First-principles data

Q: What does learned potential, on a structure that it relaxed and DFT didn't give for a (0001)-oriented RhMg2Si surface (P63/mmc)?
A: The adsorption energy of CO by a learned potential, on a structure that it relaxed and DFT didn't is -0.39 eV.